Simulation summary

## D022 TaPd3, Pb substitutional on Ta (PbTa), 1 in 9
DFT-PBEsol results
substitution energy: 1.23 eV